Simulation summary

triclinic H4 Li1 Na3 S4 in P1, in the Na$_3$LiH$_4$Se$_4$ lattice by DD-PBE0 → theoretical band gap 6.04 eV
tetragonal Ca1 Cs1 F1 H2 in P4/mmm by r²SCAN+D3(BJ)-ATM → static permittivity 8.1